Simulation summary

Within r²SCAN with the coupling to phonons, NaSc3S4 in R-3m is found to have a Sommerfeld constant γ from r2SCAN of 14.10 mJ/(mol K²).